Calculated properties

Calculations on an ordered monolayer of the phosphonic acid C7H9O3P (R-PO(OH)2 → RPO3H* + ½ H2, R = benzyl) on bare Co(0001) (4.76 molecules per nm², 2 per cell) with BEEF-vdW on rev-vdW-DF2 geometries (remark: not checked against measurements) yield a monolayer formation energy per molecule from the uncoated substrate and the vapor (negative values favorable) of -1.43 eV and a bare-substrate work function of 5.14 eV.
With PBEsol on HSE06 geometries, we obtain for an iridium atom occupying a gallium lattice site (IrGa) in wurtzite gallium nitride (P6_3mc, No. 186) (charge +1, spin 1/2, about Cs symmetry, nucleus: N with 1 Ir at 1.97 Å and 3 Ga at 1.98 to 1.99 Å, 1.97 Å from the atom with the most spin) an isotropic part of the nitrogen-14 hyperfine tensor of 0.32 MHz, a ¹⁴N dipolar HFCC A_dip (A∥ = A_iso + 2A_dip) of 2.94 MHz, a ¹⁴N nuclear quadrupole coupling constant of 2.34 MHz and a Voronoi spin population of the atom of 0.062 electrons.
Calculations on an O atom (bonded to 1 Ga and 2 Zn; 3.99 Å from the defect) at an O vacancy holding two H (charge 0; as two H on metals; the missing O was bonded to 1 Ga and 3 Zn; nearest metals Ga at 1.6 Å, Zn at 2.1 Å, Zn at 2.2 Å, Zn at 2.7 Å and Zn at 3.4 Å) in a-In–Ga–Zn–O with cation ratio In:Ga:Zn = 1:3:6 with HSE06 on r2SCAN geometries (remark: such values missed their lab check; a learned potential made the glass) yield a C_Q(¹⁷O) of 5.92 MHz.
With HSE06 on r2SCAN geometries, we obtain for an H atom (neighbours Ga at 1.62 Å (which has 4 O), Ga at 1.80 Å (3 O); nearest O at 2.52 and 2.63 Å) at an O vacancy holding one H (charge 0; as H on metal; the missing O was bonded to 3 Ga and 1 Zn; nearest metals Ga at 1.6 Å, Ga at 1.9 Å, Ga at 2.0 Å, Zn at 2.6 Å and Ga at 3.5 Å) in amorphous Ga-Zn oxide (Ga:Zn = 5:1) (remark: not checked against measurements; a learned potential made the glass; this form is never the stable one in HSE06) an isotropic hyperfine coupling a_iso(¹H) of 114 MHz, a ¹H hyperfine interaction along the principal axis of weakest coupling of 104 MHz, an intermediate-magnitude principal value of the ¹H hyperfine tensor of 108 MHz and a ¹H HFCC (largest-magnitude principal component) of 129 MHz.